DFT results

Calculations on a neutral native Te interstitial in monoclinic ordered Cd0.8Zn0.2Se0.8Te0.2 (Cm, no. 8) (30-atom simulation cell) with HSE06 yield a computed maximum gap around the Fermi energy of 1.322 eV and a computed energy gap between occupied and unoccupied states of 1.322 eV.